[DFT-r2SCAN] Cu6ZnSn (space group P-1): formation energy = -0.01 eV/atom
[DFT-r2SCAN] MgBa2C6O6N6(0001) surface (space group R-3): surface energy = 0.39 J/m2
[r2SCAN+U] Y2FeMoO6 (space group R3): bulk modulus = 159 GPa
[DFT-r2SCAN] SiS2 (space group P42/nmc): net magnetic moment = 0.00 μB/atom
[DFT-r2SCAN] Hf3Eu3Sb4 (space group C2/m): formation energy = -0.83 eV/atom
[DFT-r2SCAN] CuYBaO3 (space group C2/m): formation energy = -2.64 eV/atom
[r2SCAN+U] Fe4BaO7 (space group C2/c): shear modulus = 27 GPa, Young's modulus = 74 GPa
[r2SCAN+rVV10] Sb2SiSe7 (space group P21): exfoliation energy = 22.7 meV/Å²